With RPBE//rev-vdW-DF2, we obtain for the reaction Al(N(CH3)2)2* + RhCl3* → Al(N(CH3)2)2Cl* + RhCl2* on Al/Rh-terminated RhAl(110) (remark: the path may rise further; only an estimate, as no saddle converged) an ETS − EIS, with the reactants adsorbed separately as the initial state of 0.17 eV. With rev-vdW-DF2, we obtain for the reaction Ti(N(CH3)2)2Cl2* + AlH3* → Ti(N(CH3)2)2Cl* + AlH3Cl* on Al-terminated γ-TiAl(110) (remark: this method missed its lab check; further bonds break past the saddle) an ETS − EIS, with the reactants adsorbed separately as the initial state of 0.91 eV. With r²SCAN+rVV10//rev-vdW-DF2, we obtain for the reaction Ru(acac)3* + H* → Ru(acac)2* + Hacac* on Ru(0001) precovered with 7.5 H per nm² (1.59 nm² cell, Hacac: acetylacetone (enol), acac: acetylacetonate) (remark: the same calculation in rev-vdW-DF2 missed its lab check on clean surfaces' barriers; the barrier may be too low, as DFT didn't follow the whole path; DFT didn't follow the whole path) an ETS − EIS, with the reactants adsorbed separately as the initial state of 1.30 eV. Calculations on the reaction H2O* + O* → 2 OH* on Ru/Si-terminated CsCl-type RuSi(110) with RPBE//rev-vdW-DF2 yield an ETS − EIS, with the reactants adsorbed separately as the initial state of 0.35 eV. With rev-vdW-DF2, we obtain for the step in which adsorbed MoHF4 and adsorbed H react to give adsorbed MoF4 and adsorbed H2 on Mo(110) (remark: this method missed its lab check; only an estimate, as no saddle converged) an ETS − EIS, with the reactants adsorbed separately as the initial state of 1.78 eV. Calculations on the reaction Co(Cp)* + O* → Co* + cyclo[CH(O)CHCHCHCH]* on Co(0001) with rev-vdW-DF2 (remark: this method missed its lab check; the saddle is only one stage's, and another may be higher; a lower path, on which other bonds change too, may exist; DFT didn't follow the whole path) yield an ETS − EIS, with the reactants adsorbed separately as the initial state of 2.23 eV. With r²SCAN+rVV10//rev-vdW-DF2, we obtain for the Al(C2H5)3F* + IrF5* → Al(C2H5)2F* + Ir(C2H5)F5* step on the (110) surface of IrAl with mixed Al/Ir termination (remark: the same calculation in rev-vdW-DF2 missed its lab check; a bond is so stretched that an adsorbate may be little more than its pieces; a lower path, on which other bonds change too, may exist; a lower minimum lies just before the saddle; only an estimate, as no saddle converged; further bonds break past the saddle) an ETS − EIS, with the reactants adsorbed separately as the initial state of 2.23 eV. Calculations on the Rh(211) surface reaction between an adsorbed hfac ligand and HCOOH* that produces H(hfac)* and HCOO* (Hhfac: hexafluoroacetylacetone (enol), hfac: hexafluoroacetylacetonate) with optB88-vdW//rev-vdW-DF2 (remark: the same calculation in rev-vdW-DF2 missed its lab check) yield an ETS − EIS, with the reactants adsorbed separately as the initial state of 0.04 eV. Calculations on the Langmuir–Hinshelwood reaction of H2O* with O* giving 2 OH* on Ni/Si-terminated NiSi(111) with rev-vdW-DF2 (remark: this method missed its lab check; a lower minimum lies just before the saddle; the top lies below the separated reactants or products) yield an ETS − EIS, with the reactants adsorbed separately as the initial state of -0.25 eV. Calculations on the reaction WH2Cp2* + O* → WH2(cyclo[CCHCHCHCH])(Cp)* + OH* on W(110) with r²SCAN+rVV10//rev-vdW-DF2 (remark: the same calculation in rev-vdW-DF2 missed its lab check; the barrier may be far too high, as the path may not begin at the reactant's lowest pose) yield an ETS − EIS, with the reactants adsorbed separately as the initial state of 1.91 eV. Calculations on the step in which adsorbed CHCHCHCHC and adsorbed O react to give adsorbed CCHCHCHC and adsorbed OH on Ir(211) with RPBE//rev-vdW-DF2 (remark: the barrier may be far too high, as the path may not begin at the reactant's lowest pose) yield an ETS − EIS, with the reactants adsorbed separately as the initial state of 1.54 eV. With rev-vdW-DF2, we obtain for the step in which adsorbed CH3N(C)CH2CH(CH3)O and adsorbed O react to give adsorbed CH3N(C)CH2CH(CH2)O and adsorbed OH on Ni(111) (remark: this method missed its lab check) an ETS − EIS, with the reactants adsorbed separately as the initial state of 1.90 eV. Calculations on the conversion of MoO2Br2* and H* into MoO2Br* and HBr* over the silicon-terminated (10-11) facet of hexagonal MoSi2 with optB88-vdW//rev-vdW-DF2 (remark: the same calculation in rev-vdW-DF2 missed its lab check) yield an ETS − EIS, with the reactants adsorbed separately as the initial state of 1.44 eV. Calculations on the elementary reaction Ta(CH3O)2* + H* → Ta(CH3O)* + CH3OH* on ε-TaN(10-11) with N termination with optB88-vdW//rev-vdW-DF2 (remark: the same calculation in rev-vdW-DF2 missed its lab check; the saddle is only one stage's, and another may be higher; DFT didn't follow the whole path) yield an ETS − EIS, with the reactants adsorbed separately as the initial state of 2.84 eV. Calculations on the formation of OH* and N* from NH* and O* on the Si-terminated PtSi (011) facet in the b < a < c cell setting with optB88-vdW//rev-vdW-DF2 (remark: the same calculation in rev-vdW-DF2 missed its lab check; the surface itself rearranges; the barrier may be too low, as DFT didn't follow the whole path) yield an ETS − EIS, with the reactants adsorbed separately as the initial state of 1.31 eV. With r²SCAN+rVV10//rev-vdW-DF2, we obtain for the reaction TiI4* + Si* → TiI3* + SiI* on Si/Ti-terminated C54-TiSi2(131) (axes a < b < c) (remark: the same calculation in rev-vdW-DF2 missed its lab check; close to its periodic image, so may depend on the cell's size) an ETS − EIS, with the reactants adsorbed separately as the initial state of 1.10 eV. Calculations on the reaction SiH4* + Cl* → SiH3* + HCl* on Si-terminated NbSi2(10-12) with r²SCAN+rVV10//rev-vdW-DF2 (remark: the same calculation in rev-vdW-DF2 missed its lab check; only an estimate, as no saddle converged) yield an ETS − EIS, with the reactants adsorbed separately as the initial state of 1.47 eV. Calculations on *Al(CH3)2ClI + *TiI3 → *Ti(CH3)I3 + *Al(CH3)ClI on Al-terminated Al3Ti(110) with RPBE//rev-vdW-DF2 (remark: only an estimate, as no saddle converged) yield an ETS − EIS, with the reactants adsorbed separately as the initial state of 1.15 eV. With optB88-vdW//rev-vdW-DF2, we obtain for the reaction MoO2(NH)Br* + H* → MoO2(NH)* + HBr* on Mo/N-terminated β-Mo2N(001) (remark: the same calculation in rev-vdW-DF2 missed its lab check; the program warned about an electronic state; only an estimate, as no saddle converged) an ETS − EIS, with the reactants adsorbed separately as the initial state of 2.82 eV. With rev-vdW-DF2, we obtain for the surface reaction Ru(CH3)F4* + H* → RuF4* + CH4* on the Al-terminated RuAl(100) surface (remark: this method missed its lab check; the saddle is only one stage's, and another may be higher; a much lower path may exist; DFT didn't follow the whole path) an ETS − EIS, with the reactants adsorbed separately as the initial state of 1.37 eV. Calculations on the reaction NH3* + O* → NH2* + OH* on Al/Sc-terminated Al3Sc(111) with RPBE//rev-vdW-DF2 yield an ETS − EIS, with the reactants adsorbed separately as the initial state of 1.37 eV. Calculations on the reaction Ti(CH3CH(CH3)O)2N* + H* → Ti(CH3CH(CH3)O)N* + CH3CH(CH3)OH* on N/Ti-terminated TiN(100) with RPBE//rev-vdW-DF2 (remark: the saddle is only one stage's, and another may be higher; DFT didn't follow the whole path) yield an ETS − EIS, with the reactants adsorbed separately as the initial state of 1.73 eV. With r²SCAN+rVV10//rev-vdW-DF2, we obtain for the H2* + Cl* → HCl* + H* step on the Co/Si-terminated (110) facet of CoSi2 (remark: the same calculation in rev-vdW-DF2 missed its lab check) an ETS − EIS, with the reactants adsorbed separately as the initial state of 1.33 eV. With r²SCAN+rVV10//rev-vdW-DF2, we obtain for the surface reaction H2O* + I* → HI* + OH* on the Al-terminated Al3Ta(110) surface (remark: the same calculation in rev-vdW-DF2 missed its lab check; a lower minimum lies just before the saddle) an ETS − EIS, with the reactants adsorbed separately as the initial state of 0.65 eV. Calculations on the reaction TiCpCl3* + SiCl3* → TiCpCl2* + SiCl4* on Si-terminated TiSi(210) (axes b < c < a) with rev-vdW-DF2 (remark: this method missed its lab check; the top lies below the separated reactants or products) yield an ETS − EIS, with the reactants adsorbed separately as the initial state of 1.09 eV. With optB88-vdW//rev-vdW-DF2, we obtain for the step in which adsorbed H2O and adsorbed F react to give adsorbed HF and adsorbed OH on Cu(111) (remark: the same calculation in rev-vdW-DF2 missed its lab check; a lower minimum lies just before the saddle; the top lies below the separated reactants or products) an ETS − EIS, with the reactants adsorbed separately as the initial state of 0.25 eV. With RPBE//rev-vdW-DF2, we obtain for the reaction AlCl2* + NiCl2* → AlCl3* + NiCl* on Al/Ni-terminated NiAl(110) (remark: the saddle is only one stage's, and another may be higher; DFT didn't follow the whole path) an ETS − EIS, with the reactants adsorbed separately as the initial state of 0.44 eV.